Calculated properties

1. Cd4At7Cl in P1: hybrid DFT (HSE06) formation energy -1.0 eV per atom
2. strontium nickel antimonide SrNi2Sb2 in P4/nmm: hybrid DFT (HSE06) (remark: doubtful: it includes the strain energy of another functional's geometry) formation energy -0.6 eV per atom